DFT results

We ran r2SCAN on La2In3Si2 (space group C2/m) and found that its worst-axis ρ_0λ is 25.6 ×10⁻¹⁶ Ω m².
We ran r2SCAN on rhombohedral La3Ru2 (space group R-3c) and found that its real dielectric function ε_1(633 nm) is 5.0 and its imaginary permittivity ε″ at 633 nm is 23.
When orthorhombic TaFeSi (space group Pnma) is calculated with r2SCAN, the average spin moment per Fe atom including induced moments is 2.03 μB.
We ran r²SCAN+U+rVV10 on monoclinic MnGe2Br6 (space group C2/m) and found that its energy above the convex hull is 12 meV/atom and its volumetric mass density is 4.41 g/cm^3.
When monoclinic NaTcH2Cl8 (space group C2/m) is calculated with r²SCAN+rVV10, the degree of spin polarization of the current is 100 %.
We ran r²SCAN+rVV10 on triclinic C12H8N2NaO8P (space group P-1) and found that its ratio of bulk to shear moduli (K/G) is 2.19, its longitudinal sound velocity is 4.23 km/s, its v_t is 2.26 km/s, its Debye-averaged speed of sound is 2.52 km/s, its Debye temperature T_D is 347 K and its κ_min is 1.0 W/m·K.
When monoclinic Ta3W6Mo (space group P21/m) is calculated with r2SCAN, the 5d-projected local density of states at the Fermi level per eV per tantalum atom is 0.27, the 5d-projected local density of states at the Fermi level per eV per tungsten atom is 0.32 and the 4d-projected local density of states at the Fermi level per eV per molybdenum atom is 0.24.
When orthorhombic Fr2LiBr3 (space group Cmcm) is calculated with r²SCAN+rVV10, the shortest Li–Br distance is 2.52 Å and the shortest Fr–Br distance is 3.67 Å.
We ran r2SCAN on orthorhombic LaScS3 (space group Pnma) and found that its mean Bader charge on lanthanum atoms is 1.94 e, its mean Bader charge on scandium atoms is 1.86 e and its mean Bader charge on sulfur atoms is -1.27 e.
When hexagonal ordered Mg2.5Zn0.5In (space group P63/mmc) is calculated with r2SCAN, the plasma energy ħω_p is 4.81 eV, the rms electron group velocity at E_F is 8.32 ×10⁵ m/s, the ρ_0λ product is 18.4 ×10⁻¹⁶ Ω m², the minimum unscreened plasma frequency is 3.99 eV, the maximum plasma energy ħω_p is 5.17 eV and the best-axis ρλ is 15.5 ×10⁻¹⁶ Ω m².
We ran r2SCAN on orthorhombic Ba6Ge2Bi (space group Immm) and found that its Fermi-level density of states g(E_F) in the presence of SOC is 0.27 per eV per atom.
When Cr4GaAlC2 (space group P-6m2) is calculated with r2SCAN, the modulus of rigidity is 127 GPa, the Young's modulus of elasticity is 304 GPa, the Poisson ratio is 0.19, the volumetric mass density is 6.04 g/cm^3, the hydrostatic bulk modulus is 166 GPa and the universal anisotropic index is 0.01.